First-principles data

Formula	Case	Method	Remark	Result
unsupported 6-cation-layer Hf0.5Zr0.5O2 (101) slab cleaved from the tetragonal P42/nmc phase	indexed on a 3.6 × 3.6 × 5.2 Å cell, Hf and Zr in alternate planes, bare, doped with 1 Ta for Hf and 1 N for O per 45 Å² cell, dopants in the second cation layer	PBEsol on r²SCAN+rVV10 geometries	not checked against measurements; the doped film is only metastable	incorporation energy of Ta from monoclinic TaON, with monoclinic HfO2 as by-product 0.298 eV per Ta; change in the vacuum level difference across the slab relative to the undoped slab (surface closer to the dopants minus surface farther away) -1.02 eV
a free-standing (001) film of 6 cation layers cut from polar orthorhombic (Pca21) ZrO2	polar axis c, 1×2 cell, with 2 × (OH⁻ added on the positive face and H⁺ added on the negative face), doped with 1 Ta for Zr and 1 N for O per 53 Å² cell, dopants in the middle layers	one-shot HSE06 on r²SCAN+rVV10 orbitals and geometries	not checked against measurements	incorporation energy of Ta from monoclinic TaON, with monoclinic ZrO2 as by-product 0.490 eV per Ta